## anatase-type TaNO
DFT-r2SCAN results
computed band-gap energy: 1.95 eV
experiment: TaNO (P21/c): band gap = 2.4 eV (powder, metal-loaded photocatalyst)

## Hf$_2$SnS$_2$Se$_4$ [No. 156]
MS1 results
computed band-gap energy: 0.64 eV

## ordered Sc$_{0.5}$Al$_{0.5}$N [No. 10]
DFT-HSE06 results
computed band-gap energy: 1.90 eV

## La3AuZn2 [P4/mmm]
DFT-PBEsol results
computed band-gap energy: 0.00 eV

## Al2PSb [R3m], +2.4% biaxial strain in the (0001) plane, other dimensions held
DFT-r2SCAN results
computed band-gap energy: 0.69 eV

## Ge$_2$Sn$_3$Si$_2$C [No. 38]
DFT-HSE06 results
computed band-gap energy: 0.00 eV

## SrMgZnAl$_2$ [No. 44]
HISS results
computed band-gap energy: 0.00 eV

## Sc$_6$TaSbO$_2$ [No. 225], cell parameters taken from Sc$_6$TaNbO$_2$
r²SCAN+rVV10 results
computed band-gap energy: 0.00 eV

## CdHg$_5$Se$_2$Te$_4$ [No. 8], at 3 GPa
sX-LDA results
computed band-gap energy: 0.00 eV

## RhTeS$_2$ [No. 12], (001) biaxial strain, ε = +2.4%
DFT-r2SCAN results
computed band-gap energy: 0.00 eV

## TaMoN [No. 129]
DFT-HSE06 results
computed band-gap energy: 0.00 eV

## ordered Sc$_{0.25}$In$_{0.25}$Al$_{0.5}$N [No. 12], (001) biaxial strain, ε = -1%
DFT-HSE06 results
computed band-gap energy: 3.20 eV

## ordered Ba$_2$Si$_{0.5}$Ge$_{0.5}$O$_4$ [No. 31]
DD-RSH-CAM+SOC results
computed band-gap energy: 7.83 eV

## YAuOS [No. 166]
DFT-HSE06 results
remark: doubtful
computed band-gap energy: 0.61 eV

## ordered Sc$_{0.8}$In$_{0.2}$N [No. 87]
HISS+SOC results
computed band-gap energy: 2.54 eV

## A15 Nb$_3$Ga [No. 223]
HISS results
computed band-gap energy: 0.00 eV
experiment: band gap = 0 eV (A15, a metal, no gap)